DFT results

Within r2SCAN+rVV10, SrEuS2 in #123 is found to have a density of 4.82 g/cm³, an energy above competing phases of 18 meV/atom, a cohesive energy of 5.10 eV/atom and a states at Fermi level of 0.18 per eV per atom. Within r2SCAN+rVV10, BaCu2O4 in #131 (spin polarisation off) is found to have a density of 4.70 g/cm³ and a cohesive energy of 4.46 eV/atom. Within DFT-PBE, BaYMn2O5 in #123 is found to have a density of 5.91 g/cm³, an energy above competing phases of 22 meV/atom, a cohesive energy of 5.70 eV/atom and a states at Fermi level of 0.09 per eV per atom. MgRhIn in #47 was studied in DFT-r2SCAN, where its density equals 6.62 g/cm³, its energy above competing phases equals -32 meV/atom, its cohesive energy equals 3.67 eV/atom and its states at Fermi level equals 0.32 per eV per atom. In experiments on TlInSe2 (tetragonal, I4/mcm), the density is 7.18 g/cm³ (single crystal, 293 K). thallium indium diselenide in #8 was studied in rev-vdW-DF2, where its density equals 6.43 g/cm³ and its energy above competing phases equals 43 meV/atom. Be4BP in #141 was studied in r2SCAN+rVV10, where its density equals 2.25 g/cm³, its energy above competing phases equals 36 meV/atom and its cohesive energy equals 4.37 eV/atom. Experimentally, CuAsS (lautite, Pna21) has a density of 4.9 g/cm³ (measured). lautite (CuAsS) was studied in DFT-r2SCAN, where its density equals 4.90 g/cm³, its energy above competing phases equals -14 meV/atom and its cohesive energy equals 3.47 eV/atom. Within DFT-r2SCAN, RaPbF6 in #166 is found to have a density of 6.81 g/cm³, an energy above competing phases of 9 meV/atom and a cohesive energy of 4.13 eV/atom.